First-principles data

compound, space group, theory, result
tetragonal La2AgAl, P4/mmm, r2SCAN, D(EF) 0.81 per eV per atom
trigonal La2YP3, P-3m1, HSE06, computed VBM–CBM gap 0.0 eV
L21 Ni2MnAl, -, r2SCAN, λ_dip (reflectance) 400 nm; dip reflectance 33 %
KLi2AsBr6, R-3, r²SCAN+rVV10, "number of electrons in occupied 3p states per K atom 6.0; potassium 3p band centre (filled states only, valence band top at zero) -12.41 eV; number of electrons in occupied 4s states per As atom 2.0; arsenic 4s band centre (filled states only, valence band top at zero) -9.19 eV; number of electrons in occupied 4p states per As atom 2.4; number of electrons in occupied 4p states per Br atom 5.5"